Calculated properties

Crystal  Functional  Remark  Ir vacancy migration energy along [1-10] [eV]  Ir vacancy migration energy along [11-1] [eV]  Ir SIA migration energy along [1-10] [eV]  Ir SIA migration energy along [11-1] [eV]
Ir self-diffusion along the Σ3 (112)[1-10] symmetric tilt grain boundary in fcc Ir  DFT-r2SCAN  this method missed its lab check  1.65  1.24  0.97  0.97